Simulation summary

β-Si3N4 (P63/m), Al on Si's site next to Ti on Si's site, charge -1, atom: Al with 4 N at 1.82 to 1.83 Å, part of the defect / r²SCAN / ground-state Bader charge of Al: 2.42 e
ordered Hf$_{0.5}$Zr$_{0.5}$O$_2$ (Pc, monoclinic), carbon substitutional on oxygen neighboring a silicon substitutional on hafnium (CO–SiHf), polar orthorhombic phase, Hf and Zr in alternate (001) planes, charge -1, spin 1/2, on the O site with 2 Hf and 2 Zr at a mean 2.19 Å, about C1 symmetry, nucleus: Hf with 6 O at 2.04 to 2.36 Å and 1 C at 2.35 Å, 2.35 Å from the atom with the most spin / r2SCAN on HSE06 geometries (remark: this charge is never the stable one) / N↑ − N↓ in the atom's Voronoi cell: 0.038 electrons